PBEsol gives BiAlF6 (R-3) a static relative permittivity of 8.5.

Stillinger-Weber (force field) gives Hg3 S2 Te2 Zn1 (R3m) (remark: without LO-TO splitting) a highest-frequency Γ mode without LO–TO splitting of 336 cm^-1.

MACE-MPA-0 (machine-learned potential) predicts that Ca1 Ir1 O6 Rh1 (P312) has a G_VRH of 36.17 GPa, a VRH-averaged elastic modulus E of 96.03 GPa, an elastic stiffness coefficient c11 of 179.7 GPa, an elastic stiffness coefficient c12 of 89.85 GPa, an elastic stiffness coefficient c13 of 64.27 GPa and an elastic stiffness coefficient c33 of 96.34 GPa.

r2SCAN+SOC gives rutile ruthenium dioxide ((001) biaxial strain, ε = -1.5%) an electronic DOS in a window of about ±0.2 eV centered on the Fermi energy of 0.481 states/eV per atom, a ΔE vs. the undeformed cell of 6.621 meV per atom and an average in-plane stress (σxx + σyy)/2 (tensile > 0) of -7.064 GPa.

OFR2 gives Mg4 Se1 Te3 (Pmm2) a ΔEf of -1.01 eV/atom.

r2SCAN gives Sn3SeTe2 (P-3m1) (on the lattice of Pb3SeTe2) an average nearest-neighbor distance ⟨dNN⟩ of 3.187 angstrom and an average of the 6 shortest interatomic distances from the Sn site of 3.209 angstrom.

r2SCAN predicts that Ir2 La1 Nb2 (Fmmm) has a unit-cell parameter a of 6.341 angstrom, a unit-cell parameter b of 6.354 angstrom, a unit-cell parameter c of 10.56 angstrom, a mass density of 11.07 g cm⁻³, an average nearest-neighbor distance ⟨dNN⟩ of 2.757 angstrom and a mean bond length at the Nb site for 4-fold coordination of 2.584 angstrom.

HSE06 gives AlB5P5As (Pm) (-1% uniaxial strain along [010]) (remark: doubtful) a computed Eg^dir of 0.500 eV.

SevenNet-0 (machine-learned potential) predicts that LaNiO2 (P4/mmm) (-3% biaxial strain in the (100) plane, other dimensions held) has a ΔE vs. the undeformed cell of 22.25 meV per atom and an average in-plane stress (σxx + σyy)/2 (tensile > 0) of -9.192 GPa.

HSE06 gives Cu4 Y1 Zn2 (I4/mmm) a V/N of 15.0 A^3/atom.

LDA gives Mn3 Pb2 Sc1 (P-3m1) (remark: not the ground state; doubtful: it includes the strain energy of another functional's geometry) a formation energy referenced to the P63/mmc phases of Sc2Pb and Mn2Pb of -154.6 meV per atom.

MACE-MPA-0 (machine-learned potential) gives La1 Mn2 P4 Ru2 Y1 (C222) a V/N of 15.7 A^3/atom.

PBEsol gives Na2HgSiSe4 (I-42m) (remark: doubtful) a static relative permittivity of 11.0.

r2SCAN gives Ag4 S4 Ti1 (I-42m) a reciprocal of the direction-averaged inverse hole effective mass of 0.956 m_e.

LDA gives C1 Cu1 La2 Ni1 (P4/mmm) (cell parameters taken from La2NiZnC) a net magnetization of 0.00 μ_B/atom.

HSE06 gives Pb6 S2 Se3 Te1 (C2/m) a ΔEf of -0.55 eV/atom.